YZn$_3$N$_3$ (space group #176); HSE06; volume per atom 14.0 Å³ per atom
NaMn2AsSe (space group I4mm); r²SCAN; formation energy per atom -0.77 eV atom⁻¹
Cs$_2$AlH$_3$ (space group #63); HSEsol; volume per atom 26.2 Å³ per atom
Al3RhO6 (space group R32); r2SCAN+rVV10; theoretical band gap 2.33 eV
EuNi$_5$H$_3$ (space group #183); r²SCAN; total magnetic moment per atom 0.00 μ_B/atom
La$_2$GeBr$_2$ (space group #164); r2SCAN+rVV10; theoretical ΔE (lowest direct gap − fundamental gap, free-standing 1L) 0.04 eV; monolayer ionization potential 4.90 eV; work function difference ΔΦ between the two faces of a free-standing layer 0.00 eV; theoretical band gap increase from bulk to freestanding monolayer 0.09 eV; net magnetic moment per unit area of a freestanding monolayer 0 μB per nm²
SrGe (space group Pnma), element: F; r²SCAN; average binding energy E$_b$ of F in the voids of the host lattice 5.60 eV atom⁻¹; relative volume change on filling with fluorine 9.9 %; number of F atoms inserted per formula unit 1; energy above competing phases after full F insertion 73 meV/atom
Rb$_2$AgFeCl$_6$ (space group #166); r2SCAN+rVV10; volume per atom 26.2 Å³ per atom
Na$_2$Al$_2$Ti$_2$O$_7$ (space group #1); r2SCAN+U; total magnetic moment per atom 0.15 μ_B/atom
Li$_2$MgF$_4$ (space group #74); the RPA on the volume (on PBEsol's orbitals); volume in the random-phase approximation 10.06 Å³ per atom
AuAlO$_2$ (space group #166); r2SCANh; total magnetic moment per atom 0.00 μ_B/atom
Cs$_2$LiRuO$_4$ (space group #36); r²SCAN (remark: the magnetic order is undecided); total magnetic moment per atom 0.12 μ_B/atom
EuGaSi (space group #194); r²SCAN; volume per atom 22.1 Å³ per atom
Cu$_2$CdSe$_6$ (space group #1), nonmagnetic calculation; r²SCAN; volume per atom 21.1 Å³ per atom
Sc$_5$Be$_3$B$_{12}$ (space group #187); PBE; volume per atom 9.3 Å³ per atom
NiPdO2 (space group R-3m); r²SCAN; formation energy per atom -0.64 eV atom⁻¹
CoF$_4$ (cobalt tetrafluoride) (space group #2), element: Li; the filling of voids (a learned potential's choice of filling); number of Li atoms inserted per formula unit 0.33
Sr$_2$MnO$_3$F (space group #129); r²SCAN; mass density 5.14 g/cc; energy above the lowest-energy combination of other phases 30 meV/atom; cohesive energy E$_c$ 5.33 eV atom⁻¹
CrTiO$_4$ (space group #65); PBE; K$_0$ 210 GPa
CoNi$_2$Ge$_3$ (space group #194); r²SCAN; mass density 8.00 g/cc; cohesive energy E$_c$ 4.43 eV atom⁻¹; Fermi-level density of states 0.51 per eV per atom
Nb$_3$Sb$_2$Te$_5$ (space group #217); PBE; formation energy per atom -0.40 eV atom⁻¹
Li2CrNbO4 (space group P63/mmc); r²SCAN; formation energy per atom -2.52 eV atom⁻¹
Cs$_2$Rh$_3$Nb$_3$Te$_{12}$ (space group #6); r2SCAN+rVV10; mass density 5.78 g/cc; energy above the lowest-energy combination of other phases 41 meV/atom; cohesive energy E$_c$ 4.09 eV atom⁻¹
NaBF$_4$ (sodium fluoborate) (space group #215); r²SCAN; formation energy per atom -3.13 eV atom⁻¹ [observed: NaBF4 (Cmcm): formation enthalpy = -1844.7 kJ/mol (298 K)]